* cuprite (Cu2O), Ni_i defect, at the global minimum of its migration energy profile: r²SCAN (remark: a rival form or path lies close; not checked against measurements) lowest eigenvalue of the elastic dipole tensor in charge state 0 (positive for lattice expansion) -0.7 eV, middle principal value of the elastic dipole tensor Pij at q = 0 (positive = expands the crystal) 1.3 eV, highest principal component of the elastic dipole tensor, P_max (charge state 0, positive for expansion of the host) 5.0 eV
* 4H-SiC in P63mc, Ti on Si's site next to a vacancy of C, in its lowest form at each charge: r²SCAN (remark: the spin is unsure; not checked against measurements) lowest eigenvalue of the elastic dipole tensor in charge state 0 (positive for lattice expansion) -7.7 eV, middle principal value of the elastic dipole tensor Pij at q = 0 (positive = expands the crystal) -1.8 eV, highest principal component of the elastic dipole tensor, P_max (charge state 0, positive for expansion of the host) 12.1 eV